Computed values

Formula, Symmetry, Case, experiment, Functional, Remark, Surface energy σ [J m⁻²]
Sr, Fm-3m, "(001) surface, 12.0 Å film", -, DFT (PBE), -, 0.35
tungsten carbide, P6₃/mmc, "(101̄0) facet, film 7.6 angstroms in thickness", WC (P-6m2): mean surface energy = 2.8 J/m², DFT (PBE), -, 2.49
Ag1 Bi1 Cl2 S1, Cmcm, "(100) facet, film 4.0 angstroms in thickness", -, DFT (PBEsol), -, 0.19
Co1 Ge1 Pt1 Si1, P2₁, "(100) facet, film 14.4 angstroms in thickness", -, r2SCAN meta-GGA, doubtful: it includes the strain energy of another functional's geometry, 0.76
ordered K₀.₅Na₀.₅Au, P4/mmm, "(110) facet, film 10.7 angstroms in thickness", -, DFT-LDA, doubtful: it includes the strain energy of another functional's geometry, 0.30
aluminum monoxycarbide, Ima2, "(100) facet, film 7.9 angstroms in thickness", -, PBEsol+D3(BJ), doubtful: it includes the strain energy of another functional's geometry, 2.08
Li2 Pb1 Sn1, Fm3̄m, "(110) facet, film 9.9 angstroms in thickness", -, PET-OMat-S (machine-learned potential), -, 0.40
Bi1 Ge2 Sb1 Te5, Cm, "(010) facet, film 9.1 angstroms in thickness", -, r2SCAN meta-GGA, -, 0.20
Ge1 Pt1 Zr1, F4̄3m, "(110) facet, film 8.7 angstroms in thickness", -, DFT (PBE), doubtful: it includes the strain energy of another functional's geometry, 1.86
Ga2 In1 N3, Cmc2₁, "(110) facet, film 9.9 angstroms in thickness", -, DFT (PBEsol), -, 1.68
copper(II) selenide, F4̄3m, "(110) facet, film 5.7 angstroms in thickness", -, DFT (PBEsol), -, 0.58
Ca2AgSi, Amm2, "(010) surface, 3.9 Å film", -, DFT-LDA, doubtful: it includes the strain energy of another functional's geometry, 0.80
MnP-type IrSi, Pnma, "(100) surface, 11.1 Å film", -, MACE-MPA-0 (machine-learned potential), -, 2.21
Al1 In1 O3, R3c, "(112̄0) facet, film 7.8 angstroms in thickness", -, MACE-MPA-0+D3(BJ) (machine-learned potential), -, 1.59
Be1 Ca1 Pb2 Ti1, P4/nmm, "(100) facet, film 4.5 angstroms in thickness", -, SevenNet-0 (machine-learned potential), -, 0.59
C49 zirconium disilicide, -, "(110) facet, film 14.3 angstroms in thickness", -, DFT-LDA, doubtful: it includes the strain energy of another functional's geometry, 2.12
marcasite iron ditelluride, Pnnm, "(001) facet, film 5.8 angstroms in thickness", -, r2SCAN meta-GGA, doubtful, 1.08
Al2 Ga1 Sb3, P3m1, "(112̄0) facet, film 4.3 angstroms in thickness", -, PET-OMat-S (machine-learned potential), -, 0.43
orthorhombic platinum silicide, Pnma, "(001) facet, film 14.8 angstroms in thickness", -, DFT (PBEsol), -, 1.72
anti-CdCl2-type cesium oxide, -, "(112̄0) facet, film 8.3 angstroms in thickness", -, DFT (PBEsol), -, 0.19
L12 NbZn3, Pm-3m, "(111) surface, 6.8 Å film", -, DFT (PBEsol), doubtful: it includes the strain energy of another functional's geometry, 2.11
Hf1 Si1 Ta1, Amm2, "(010) facet, film 3.5 angstroms in thickness", -, DFT (PBEsol), doubtful: it includes the strain energy of another functional's geometry, 2.29
Ni3 Pt1, C2/m, "(100) facet, film 4.2 angstroms in thickness", -, MEAM (force field), -, 1.62
rutile hafnium oxide, P4₂/mnm, "(001) facet, film 8.0 angstroms in thickness", -, MACE-MPA-0 (machine-learned potential), -, 2.04